## isolated neutral Co–Pt diatomic system, lowest of the calculated electronic states
scalar-relativistic r²SCAN results
energy of the next electron configuration found above the lowest at 0.6 Å separation: 0.05 eV
energy of the next electron configuration found above the lowest at 0.7 Å separation: 0.39 eV
energy of the next electron configuration found above the lowest at 0.8 Å separation: 0.53 eV
energy of the next electron configuration found above the lowest at 0.9 Å separation: 0.70 eV
energy of the next electron configuration found above the lowest at 1 Å separation: 0.87 eV
energy of the next electron configuration found above the lowest at 1.1 Å separation: 0.96 eV

## TiO2 (rutile) (111)[1-10] STGB
DFT-r2SCAN results
remark: not checked against measurements; may depend on the cell's size
work of separation per unit area: 1.97 J m-2

## zinc-blende Si0.5Ge0.5, Mn interstitial (Mn_i), chemically ordered alloy, total spin moment of 4 μ_B in the +1 charge state and 3 μ_B in the 0 charge state
HISS + one-dimensional multiphonon theory with HSE06 coupling results
remark: the spin is unsure; one charge would lose its carrier to a band; the carrier changes its orbital on the way; from an extrapolated curve; near or past the s-wave limit, so it only shows fast capture; such values missed their lab check badly, and real capture can be far faster
direct multiphonon-emission cross section for conduction-band electron capture at 300 K, q = +1: 1.3e-14 cm²

## α-quartz SiO2 (P3221), B on Si's site, charge 0, spin 1/2, about C1 symmetry, nucleus: O with 2 Si at 1.60 to 1.62 Å, 2.59 Å from the atom with the most spin
r²SCAN on HSE06 geometries results
¹⁷O quadrupole coupling constant: -4.99 MHz
net unpaired spin inside the atomic Voronoi polyhedron: 0.058 electrons

## cubic gallium(III) antimonide, substitutional Zn on the Ga site (Zn_Ga), at the chemical-potential limit giving the lowest formation energy, Δμ(Zn) = 0 eV, Δμ(Ga) = -0.3 eV (elemental references)
r²SCAN+rVV10 with HSE06 band edges results
remark: an unsure finite-size correction; not checked against measurements
defect formation energy at the valence band maximum (q = -1): 0.31 eV
E_form (E_F at midgap): -0.13 eV

## reaction MoF6* + H* → MoF5* + HF* on Si-terminated tetragonal MoSi2(112) precovered with 7.3 H per nm², A = 1.24 nm²
rev-vdW-DF2 results
remark: this method missed its lab check on clean surfaces' barriers; a lower path, on which other bonds change too, may exist; the clean surface's value is doubtful; it binds differently on the clean surface
ΔE_a,app (covered − clean), with gas-phase reference states: 1.04 eV

## gaseous Sb(CF3)2, name: bis(trifluoromethyl)antimony
ωB97M-V//ωB97X-D3(BJ) results
remark: not checked against measurements
vertical IP: 9.40 eV
first adiabatic ionization energy (cation relaxes to a rearranged structure): 8.59 eV
electron affinity (vertical): 2.31 eV
adiabatic electron affinity E_ea: 2.49 eV
anion vertical detachment energy: 2.61 eV

## gaseous BaBr, name: barium monobromide
B2GP-PLYP-D3(BJ)//ωB97X-D3(BJ) results
remark: not checked against measurements
vertical IP: 5.00 eV
adiabatic ionization energy: 5.02 eV
electron affinity (vertical): 0.92 eV
adiabatic electron affinity E_ea: 0.99 eV
anion vertical detachment energy: 0.97 eV

## monoclinic CaPdSi (P21/c, no. 14), r2SCAN-optimized geometry with lattice parameters b < a < c
r²SCAN with spin–orbit coupling results
mean Fermi velocity v_F: 4.45 ×10⁵ m/s

## amorphous Si3N4 with 4.3 NH2 and 4.3 NH per nm², tetrakis(ethylmethylamido)hafnium adsorbed on a full inhibitor layer of acetylacetone (enol) (bound by Hacac + NH2* → C5H7O2* + NH3; 3.4 per nm²), less one molecule per cell,, 1.16 nm² cell
transition-state theory on rev-vdW-DF2//r²SCAN+rVV10 results
remark: not checked against measurements; crowded by its periodic images; one patch of a glass that a learned potential made; the slab has a lower form; with estimated vibrations
k_B T² d ln k_des/dT for molecular desorption at 250 °C: 0.96 eV
log10(k_des/s⁻¹) for molecular desorption at 150 °C: 10.5
log10(k_des/s⁻¹) for molecular desorption at 250 °C: 12.7

## amorphous Ga-Zn oxide (Ga:Zn = 2:1), O atom (bonded to 3 Ga; 2.22 Å from the defect) at an O vacancy (charge 0; the missing O was bonded to 3 Ga; nearest metals Ga at 1.4 Å, Ga at 1.6 Å, Ga at 2.3 Å, Zn at 3.2 Å and Ga at 3.3 Å)
LAK on r²SCAN geometries results
remark: such values missed their lab check; a learned potential made the glass
C_Q (e²qQ/h) of ¹⁷O: 5.53 MHz

## an N vacancy near the interface of Si3N4 on the polar faces of GaN, 6.0 Å into the GaN from interface 2, the N face, (000-1), of GaN against Si3N4, total charge +2, reaction: H in the N vacancy → the vacancy + H on a nearby anion
HSE06 + transition-state theory with a kT/h prefactor results
remark: one path at one site in one model; the products have a lower arrangement; not checked against measurements
log10 k_r (s⁻¹, ZPE-corrected, T = 125 °C): -1.1
log10 k_r (s⁻¹, ZPE-corrected, T = 400 °C): 4.9

## RuTi (Pm-3m), Co migration by the vacancy mechanism, on Ru's site, paired with a vacancy of Ru
RPBE on r²SCAN geometries results
remark: not checked against measurements; an upper bound; activation energies built on it missed their lab check
migration barrier in all three dimensions: 3.91 eV
peak energy of the highest impurity–vacancy exchange step, measured from the most strongly bound impurity–vacancy pair: 3.02 eV

## interstitial Al in amorphous MgSiO3, mean of per-cell minimum-energy sites
PBEsol on r²SCAN geometries results
remark: not checked against measurements; a learned potential made the glass; charge or spin leaves the guest in some cells
(0/+) charge transition level above the VBM: 3.54 eV

## wurtzite AlN (P63mc), Hf on Al's site, in its lowest form at each charge
DFT-r2SCAN results
remark: the spin is unsure; not checked against measurements
(-/0) charge transition level above the VBM: 4.88 eV
pressure dependence of the (0/-1) level above E_V, d(E_T − E_V)/dP: 10 meV/GPa
pressure coefficient of the energy separation from the (0/-1) level up to the CBM: 32 meV/GPa

## NO adsorbed on Mo(111), A = 1.2 nm²
rev-vdW-DF2 results
work function of the adsorbate-covered surface at 9.2 per nm²: 6.00 eV
Δq_Bader per adsorbate (mean, negative for electron gain) at 9.2 nm⁻²: -1.14 e

## amorphous Ga2O3 containing an H_i defect, structure 3, 180 atoms per cell, E_F = E_C, μ = ½E(H2)
DD-PBE0 results
remark: a learned potential made the glass; not checked against measurements; includes a lasting rearrangement of the glass
formation energy E_f at the most favorable site for OH with two neighboring trapped electrons at charge -1: -0.45 eV

## the intrinsic stacking fault on (111) in a random zinc-blende CdTe0.5Se0.5 alloy, without segregation
PBEsol on r²SCAN geometries results
remark: the same calculation in r2SCAN missed its lab check
γ_SF: 7.0 mJ/m²

## gaseous Zn(NCO)⁺, singlet, cation of: (isocyanato)zinc
ωB97X-D3(BJ) results
harmonic normal-mode frequency no. 1 of 6 counted from the lowest: 128 cm-1
harmonic normal-mode frequency no. 2 of 6 counted from the lowest: 546 cm-1
harmonic normal-mode frequency no. 3 of 6 counted from the lowest: 622 cm-1
harmonic normal-mode frequency no. 4 of 6 counted from the lowest: 682 cm-1
harmonic normal-mode frequency no. 5 of 6 counted from the lowest: 1403 cm-1
harmonic normal-mode frequency no. 6 of 6 counted from the lowest: 2319 cm-1

## baddeleyite-type hafnium dioxide, complex of an O interstitial and substitutional Zr on the Hf site (O_i–Zr_Hf), charge 0, on the O site with 3 Hf at 2.04 to 2.14 Å, atom: Hf with 8 O at 2.05 to 2.43 Å, 2.4 Å from the defect
r²SCAN ΔSCF results
remark: such values missed their lab check, which had only other elements; the frozen core may make Hf's shifts 10 to 20% too large
change in hafnium 4f binding energy from its perfect-crystal value: 0.23 eV
Hf 4f initial-state CLS vs. defect-free bulk: 0.27 eV
final-state contribution to the Hf 4f core-level shift relative to the perfect crystal: -0.04 eV

## stack of MoS2, WS2 and WS2 (bottom to top) in AbA BcB CaC stacking, sites labeled bottom to top, uppercase for anions and lowercase for cations, strained to the same lattice parameter
rev-vdW-DF2 results
remark: not checked against measurements
in-plane lattice parameter a: 3.168 Å
areal binding energy per interlayer interface: 22.42 meV Å⁻²
electrostatic potential of the top vacuum region relative to the bottom one: -86.6 mV
perpendicular 2D polarization P_⊥ (positive from bottom to top): -0.767 pC/m

## the reaction AlH3Br* → AlH3* + Br* on Al-terminated Al3Ta(110)
rev-vdW-DF2 results
length of the breaking Al-Br bond in the transition state: 2.71 Å
magnitude of the TS imaginary frequency with the slab atoms held fixed: 167 cm-1
net Bader charge of the adsorbate at the transition state: -1.40 e
ΔE_ZPE‡ for the forward reaction: -0.02 eV

## dissociation of VOCl2⁻ into VCl2⁻ and O in the gas phase
ωB97M-V//ωB97X-D3(BJ) results
remark: not checked against measurements; unsure, as CCSD(T) disagrees
energy change on dissociation at 0 K: 6.90 eV

## gaseous PtBr(CO), name: bromo(carbonyl)platinum
ωB97M-V without VV10//ωB97X-D3(BJ) results
remark: not checked against measurements
average static electronic dipole polarizability: 11.0 Å3